Q: What does SevenNet-l3i5 (machine-learned potential) give for Cs2RbF3 [I4/mmm] (remark: without LO-TO splitting)?
A: The highest-frequency Γ mode without LO–TO splitting is 190 1/cm.

Task: estimate the DFT-PBEsol result for AlGaInSb₃ [Imm2, no. 44].
Answer: formation energy from the elements -0.09 eV/atom

Q: What does DFT-PBE give for BiInAg₄ [P6̄m2, no. 187] (at 8 gigapascals)?
A: The cell length a is 4.815 angstrom, the lattice parameter c is 5.863 angstrom, the ρ is 10.65 g/cm^3 and the average nearest-neighbor distance ⟨dNN⟩ is 2.794 angstrom.

Q: What does DFT-PBE give for β-SiC (+3% (001) biaxial strain)?
A: The E_strain is 22.72 meV per atom and the mean biaxial stress (tension positive) is 11.55 GPa.

Task: estimate the DFT (r2SCAN) result for Sn₅C₄Ge [R3m, no. 160] (remark: doubtful: it includes the strain energy of another functional's geometry).
Answer: formation energy from the elements 0.73 eV/atom

Q: What does DFT-PBE give for Pt₃PdGe₄ [Pm, no. 6] (ε_biax = +2.25% in the (010) plane, all other strains zero)?
A: The average nearest-neighbor distance ⟨dNN⟩ is 2.534 angstrom, the shortest Ge–X distance (X in the first shell) is 2.524 angstrom and the longest Ge bond length in the first coordination shell is 2.760 angstrom.

Task: estimate the DFT-PBE result for AlGa₂In₂Sb₅ [R3m, no. 160] (+0.75% (0001) biaxial strain) (remark: without LO-TO splitting).
Answer: highest-frequency Γ mode without LO–TO splitting 298 1/cm

Q: What does DFT (r2SCAN) give for 2H-AlP (ε_biax = +2% in the (0001) plane, all other strains zero)?
A: The wavenumber of the lowest-lying optical phonon at the Brillouin zone centre (negative if imaginary) is 117.8 1/cm.

Q: What does r²SCANh give for chalcopyrite ZnSnAs2 [I-42d] (at 6 GPa)?
A: The computed VBM–CBM gap is 1.06 eV.
Measurements on ZnSnAs2 (I-42d) at ambient pressure find a band gap of 0.7 eV.

Q: What does DFT-PBEsol give for Au₄Co₄YLaAs₄ [Pm, no. 6] (uniaxial strain ∥ [100]: +2%, transverse dimensions constant)?
A: The average nearest-neighbor distance ⟨dNN⟩ is 2.508 angstrom, the shortest La–X distance (X in the first shell) is 3.044 angstrom and the longest La bond length in the first coordination shell is 3.568 angstrom.

Q: What does EAM (force field) give for dhcp Pd (initialized in the P63/mmc phase)?
A: The bulk modulus K is 195 GPa.
Experimentally, Pd (Fm-3m) has a bulk modulus of 180.8 GPa (300 K).

Task: estimate the DFT-PBEsol result for Sn₉Si₇ [Cmm2, no. 35] (-1.6% (001) biaxial strain).
Answer: density of states within about 0.4 eV of the Fermi energy 0.093 states/eV per atom, E_strain 4.663 meV per atom and mean biaxial stress (tension positive) -1.612 GPa